DFT results

We ran GGA-PBEsol on hexagonal TiVGe (P-62m) and found that its atomic volume is 14.7 Å³ per atom.